Calculated properties

MACE-MPA-0 (machine-learned potential) run on Ti4AgAu5 [Cmmm] (remark: doubtful: the cell and its end members may not have kept one structure) finished: ΔE_mix vs. I4/mmm Ti2Au3 and I4/mmm Ti2Ag3 = -6.676 meV per atom
optB86b-vdW run on benitoite-type BaSi4O9, Ge(O) (2-fold site), 1 in 18 (remark: doubtful: it includes the strain energy of another functional's geometry) finished: substitutional energy = 8.8 eV